Computed values

According to HSE06 on r2SCAN geometries, a Zn atom (bonded to 3 O; to 4 O without the defect; 2.28 Å from the defect) at an O vacancy (charge +2; the missing O was bonded to 2 Ga and 1 Zn; nearest metals Ga at 2.2 Å, Zn at 2.3 Å, Ga at 2.6 Å, Zn at 3.0 Å and Ga at 3.3 Å) in low-density amorphous InGaZnO4 (5.24 g/cm³) (remark: such values missed their lab check; a learned potential made the glass; the structure isn't a minimum in HSE06; includes a lasting rearrangement of the glass) has a quadrupole coupling C_Q of ⁶⁷Zn of 45.1 MHz.